DFT results

Formula & Space group & Case & Functional & Result & experimental value \\
\hline
MnCuSb & I-4m2, tetragonal & +1% axial strain in the [001] direction & PET-OMat-S (machine-learned potential) & average volume per atom 19 Å3/atom & - \\
AlB2-type HfB2 & P6/mmm & - & WC & computed band gap 0.0 eV & band gap = 0 eV (a metal, no gap) \\
PbAu2BaO4 & C2/m, monoclinic & biaxial ε∥ = -0.75%, (001) plane & DFT-PBE & distance from barium to the furthest atom in its first coordination sphere 2.776 Å; lattice strain perpendicular to the (001) planes 0.777 % & - \\
HfLi8O6 & R-3, rhombohedral & biaxial ε∥ = +2.4%, (0001) plane & PET-OMAD-S (machine-learned potential) & average volume per atom 9 Å3/atom & - \\
BiKO2 & R-3m, rhombohedral & at 7.5 GPa & DFT (r2SCAN) & volumetric strain -7.843 % & - \\
PbSrTi2O6 & Fm-3m & - & DFT (LDA) & computed direct band gap 1.911 eV & - \\
ReTaS2Se2 & R3m, rhombohedral & - & PBE+D3(BJ) & formation enthalpy -0.6 eV per atom & - \\
Mg2STe & P3m1 & -2.4% biaxial strain in the (11-20) plane & DFT-PBE & computed band gap 1.5 eV & - \\